DFT results

When the (100) surface of Pb3Se2Te (Immm) (4.5 Å film) is calculated with DFT-PBE, the average nearest-neighbor distance is 2.895 Å, the slab thickness between the outermost nuclei is 2.475 Å and the shortest interatomic distance is 2.849 Å. We ran DFT (r2SCAN) on rhombohedral Ti3AgCuTeP6O24 (R3, #146) (remark: doubtful) and found that its electron band mass is 5.52 m_e. When the orthorhombic VTi4N5(001) surface (Immm, #71) (14.8 Å thick layer) is calculated with DFT (r2SCAN), the near-Fermi-level density of states (DOS, window half-width ≈ 0.2 eV) is 0.462 states/eV per atom. We ran DFT-PBEsol on the (100) facet of tetragonal YVO4 (yttrium vanadate) (I41/amd, #141) (10.7 Å thick layer) and found that its surface energy σ is 0.57 J/m^2.